Simulation summary

Crystal	Symmetry	Case	Theory	Remark	Result
wurtzite GaN	P63mc	S on N's site next to Zn on Ga's site, charge 0, atom: S with 3 Ga at 2.23 to 2.24 Å and 1 Zn at 2.27 Å, part of the defect	HSE06 ΔSCF on r2SCAN geometries	such values missed their lab check, which had only other elements	S 2p XPS chemical shift vs. S on the N site (q = +1) -0.72 eV
zinc-blende indium phosphide	-	nitrogen–phosphorus complex (N$_{P}$–P$_{In}$), charge +1, spin 1/2, about C3v symmetry, nucleus: P with 1 P at 2.26 Å and 3 In at 2.61 to 2.65 Å, 4.57 Å from the atom with the most spin, mean of 3 alike	HSE06	this charge is never the stable one	Voronoi atomic spin population ρ 0.009 electrons; spin-up minus spin-down p occupation in the atom's PAW sphere 0.004 electrons
amorphous oxide of In and Ga in the atomic ratio 1:5	-	O atom (bonded to 1 In and 2 Ga at 1.80 to 2.16 Å), defect-free, quenched sample 5	HSE06 on r2SCAN geometries	such values missed their lab check; a learned potential made the glass	C_Q (e²qQ/h) of ¹⁷O 5.24 MHz
gaseous MnCp(CO)(SMe2)⁻	-	quartet, in loosely held pieces, anion of: carbonyl(cyclopentadienyl)(dimethyl sulfide)manganese	ωB97X-D3(BJ)	a ground state's spin is unsure	Hirshfeld partial charge on manganese 0.04 e; net Hirshfeld spin population at the Mn site 3.50
HfZrO4	Pc	C on O's site next to La on Zr's site, polar orthorhombic phase, Hf and Zr in alternate (001) planes, charge 0, spin 1/2, on the O site with 1 Hf and 2 Zr at a mean 2.11 Å, about C1 symmetry	r2SCAN on HSE06 geometries	-	total net spin on carbon atoms 0.68 electrons; total net spin on hafnium atoms 0.01 electrons; total net spin on lanthanum atoms 0.02 electrons; total net spin on oxygen atoms 0.25 electrons; total net spin on zirconium atoms 0.03 electrons
hydroxylated monoclinic HfO2(001), with 7.6 bridging OH per nm²	-	band of the O-H stretch of OH bonded to two Hf and Mo (one mode per cell) at the reacting site before the step O-H* + O-MoO2Cl* → (O)2MoO2* + HCl (earlier: MoO2Cl2 binds at O-H and loses Cl as HCl), 1.1 nm² cell	r2SCAN+rVV10	not checked against measurements	infrared intensity I$_⊥$ (per cell, field perpendicular to the surface plane) 6.2 km/mol
amorphous Al$_2$O$_3$ with one added Au atom	-	charge +2, Fermi level at mid-gap, mean over cells' lowest sites	r2SCAN	not checked against measurements; a learned potential made the glass	dissolution energy relative to bulk Au 4.68 eV; E$_{sol}$ (ref. free Au atom) 1.25 eV
am-InGaZnO$_4$	-	O atom (neighbours Ga at 1.84 Å (which has 4 O), Ga at 1.87 Å (3 O), Zn at 1.94 Å (5 O); 3.18 Å from the defect) at an O vacancy holding one H (charge 0; as H on metal; the missing O was bonded to 1 Ga and 3 Zn; nearest metals Zn at 1.7 Å, Zn at 1.9 Å, Ga at 2.1 Å, Zn at 2.2 Å and In at 3.4 Å)	LAK on r2SCAN geometries	not checked against measurements; a learned potential made the glass; it may ionize in a larger cell; this form is never the stable one in HSE06	A$_{iso}$(¹⁷O) -41.7 MHz; ¹⁷O hyperfine tensor eigenvalue closest to zero -29.7 MHz; intermediate-magnitude principal value of the ¹⁷O hyperfine tensor -29.7 MHz; largest-magnitude principal component of the oxygen-17 hyperfine interaction -65.6 MHz
gas-phase dissociation TaF4(SMe) → TaF3(SMe) + F	-	-	CCSD(T)//ωB97X-D3(BJ)	not checked against measurements	bond dissociation energy D_0 5.99 eV
amorphous In-Ga-Zn oxide (In:Ga:Zn = 1:3:6)	-	Ga atom (neighbours O at 1.83, 1.88 and 1.94 Å; H at 1.57 Å; nearest metal Zn at 3.04 Å; 1.57 Å from the defect) at an O vacancy with one H 4.2 Å away (charge -1; as H on metal; the missing O was bonded to 1 Ga and 3 Zn; the metals nearest to the vacant site are Zn at 1.4 Å, Zn at 1.4 Å, Zn at 1.6 Å, Zn at 3.4 Å and Zn at 3.4 Å)	HSE06 on r2SCAN geometries	such values missed their lab check; a learned potential made the glass; metals trap two of the electrons, and in HSE06 such forms are almost never as stable as charge +1	⁷¹Ga quadrupolar coupling constant C_Q 24.6 MHz; EFG tensor asymmetry 0.62
luzonite-type Ga$_3$AlAs$_4$	-	nitrogen in an interstitial position, an ordered alloy	r2SCAN	this charge state isn't settled	net atomic charge of N from Bader analysis, defect charge state +1 -1.72 e
4H-silicon carbide	P6$_3$mc	beryllium–oxygen complex (Be$_{Si}$–O$_{i}$), 4H polytype, charge -2, on the Si site with 4 C at 1.89 to 1.90 Å	r2SCAN	such values missed their lab check	initial-state C 1s core-level shift (CLS) in binding energy vs. pristine bulk, mean over 2 atoms 3.2 Å from the defect centre -0.79 eV; Si 2p binding energy shift relative to defect-free bulk in the initial-state approximation (single atom 3.3 Å from the defect centre) -1.18 eV; initial-state Si 2p core-level shift (CLS) in binding energy vs. pristine bulk, mean over 2 atoms 3.5 Å from the defect centre -0.91 eV